Calculated properties

CCSD(T)//ωB97X-D3(BJ) run on O⁻ production by DEA to gas-phase BOBr with BBr as the neutral fragment (remark: not checked against measurements) finished: thermochemical threshold energy at 0 K = 6.79 eV
r²SCAN run on Co substituting for Si at the (110) twin boundary in MnP-type NiSi, 2.94 solute atoms per nm² finished: shortest Co-Si distance = 2.33 Å, shortest Co-Ni distance = 2.43 Å, Bader charge of the Co solute = 0.09 e, expansion normal to the boundary, relative to the clean one = -0.09 Å, magnetic moment of the Co solute = 1.56 μB
RPBE run on O dopant at the coincident-lattice interphase boundary between Ir(111) and body-centred cubic Ta(110), 1 solute per 0.77 nm², 6:5 surface unit cell match, twist angle 19.5°, Ta strain 0.8% and -1.3% (remark: not checked against measurements; an idealized interface, with no sites tried inside the Ta) finished: segregation energy from a substitutional site in bulk Ir (negative if bound) (most stable site) = -5.08 eV
HSE06 run on near-interfacial (V_O + N) defect in the a-Al2O3/bixbyite In2O3(001) heterostructure, at a depth of 1.2 Å in amorphous Al2O3 from interface 1 (remark: one site in one model) finished: net spin moment (charge state +1) = 0.00 μB, length of the N atom's shortest bond, to O (charge state +1) = 1.582 Å, intrinsic atomic orbital (IAO) charge of the N atom (charge state +1) = -0.65 e
r²SCAN+rVV10 run on substrate-free HfO2 film 8 cation layers thick, cut parallel to the (011) plane of the monoclinic P21/c crystal, 1 HF adsorbed on each surface per 37 Å² cell (remark: not checked against measurements) finished: effective coordination number in cation layer 1 (counted from the surface, mean of both faces) = 5.8, effective coordination number in cation layer 2 (counted from the surface, mean of both faces) = 6.7, effective coordination number in cation layer 3 (counted from the surface, mean of both faces) = 6.8, effective coordination number in cation layer 4 (counted from the surface, mean of both faces) = 6.7
PBEsol on r²SCAN geometries run on zirconium boride (ZrB2) [P6/mmm], Cu interstitial (Cu_i) (remark: not checked against measurements; may not be converged with the cell's size; it pushes an atom of B off its site) finished: solution energy (against bulk Cu) = 6.76 eV
r²SCAN run on hydrogen at an interstitial site near the junction of orthorhombic-phase Hf0.5Zr0.5O2(100) and amorphous SiO2, 4.1 Å into the orthorhombic Hf0.5Zr0.5O2 from interface 2, bonded to 1 O at charge +1, bonded to 1 Hf + 2 Zr at charge -1, Fermi level at the VBM of orthorhombic Hf0.5Zr0.5O2, against H2 molecules (remark: one site in one model; the H stays a proton, with its electrons on the stack's own atoms; not checked against measurements) finished: formation energy (charge 0) = 2.53 eV
r²SCAN run on a-In-Zn-O (cation ratio In:Zn = 1:2), O atom (bonded to 4 In; 3.19 Å from the defect) at an O vacancy (charge 0; the missing O was bonded to 3 In and 1 Zn; nearest metals In at 1.2 Å, Zn at 2.1 Å, In at 2.3 Å, In at 3.1 Å and In at 3.2 Å) (remark: not checked against measurements; a learned potential made the glass; the structure isn't a minimum in HSE06; with the core hole its sign may differ) finished: initial-state O 1s binding-energy shift (relative to its element's mean in the defect-free film) = -0.32 eV, initial-state O 1s binding-energy shift (relative to the same atom without the defect) = 0.13 eV